DFT results

Compound, System, Theory, Remark, Quadrupole coupling C_Q of ⁶⁷Zn [MHz]
low-density a-InGaZnO₄ (ρ = 4.75 g/cm³), "Zn atom (bonded to 4 O; 3.80 Å from the defect) at an O vacancy holding two H (charge 0; as two H on metals; the missing O was bonded to 2 In and 1 Ga; nearest metals Ga at 1.7 Å, In at 2.0 Å, In at 2.4 Å, Ga at 3.3 Å and Zn at 3.8 Å)", LAK on r²SCAN geometries, such values missed their lab check; a learned potential made the glass, -27.0